Computed values

When Li on Ga's site next to N on O's site in β-Ga2O3 in C2/m (charge 0, spin 1/2, on the O site with 3 Ga at a mean 1.91 Å and the Ga site with 6 O at a mean 2.00 Å, about C1 symmetry, nucleus: Ga with 3 O at 1.80 to 1.85 Å and 1 N at 1.94 Å, 1.94 Å from the atom with the most spin) is calculated with DD-PBE0 on HSE06 geometries, the e²qQ/h for ⁶⁹Ga is -23.4 MHz and the Voronoi spin population of the atom is -0.001 electrons.
We ran DD-PBE0 on HSE06 geometries on the S_N-Fe_Ga complex in wurtzite gallium nitride (charge 0, spin 2, about Cs symmetry, nucleus: Ga with 4 N at 1.92 to 1.97 Å, 2.88 Å from the atom with the most spin, mean of 2 alike) and found that its e²qQ/h for ⁶⁹Ga is 5.02 MHz and its Voronoi spin population of the atom is 0.005 electrons.
When Tc at the Ga position in InGaZnO4 (indium gallium zinc oxide) in P2/m (Ga and Zn ordered in rows, charge 0, spin 2, about Cs symmetry, nucleus: Ga with 5 O at 1.91 to 2.02 Å, 3.15 Å from the atom with the most spin) is calculated with DD-PBE0 on HSE06 geometries, the e²qQ/h for ⁶⁹Ga is 14.4 MHz and the Voronoi spin population of the atom is 0.006 electrons.
When Ga on In's site next to interstitial O in bixbyite In2O3 in Ia-3 (charge +1, spin 1/2, on the In site with 6 O at a mean 2.19 Å, about C1 symmetry, nucleus: Ga with 6 O at 1.90 to 2.21 Å, part of the defect, 2.01 Å from the atom with the most spin) is calculated with PBEsol on HSE06 geometries, the e²qQ/h for ⁶⁹Ga is 24.0 MHz and the Voronoi spin population of the atom is -0.004 electrons.